| Formula | Case | Functional | Remark | CBM depth below vacuum [eV] |
|---|---|---|---|---|
| Pb₂Bi₂S₅ | ultrathin sheet | r²SCAN+rVV10 | - | 5.17 |
| Ga2TeSe | sheet, two layers, turned 180°, Se over Te | HSEsol | doubtful | 3.58 |
| Te₂As₂S | ultrathin sheet, bilayer, 180° twist, Te on top of S | r²SCAN+D3(BJ) | - | 3.93 |
| Mg₂Ga₂S₅ | ultrathin sheet, parallel-stacked bilayer, S on top of S | r²SCAN+D4 | - | 3.85 |
| InGaSSe₂ | ultrathin sheet | DFT (LDA) | doubtful | 4.56 |
| VSe₂H | ultrathin sheet, parallel-stacked bilayer, Se on top of Se | HSE06+D3 | - | 4.03 |
| CaMgSbI | ultrathin sheet, bilayer, 180° twist, I on top of Ca | DFT-r2SCAN | - | 3.54 |
| Sb₂SSe₂ | ultrathin sheet | MGGAC | - | 4.66 |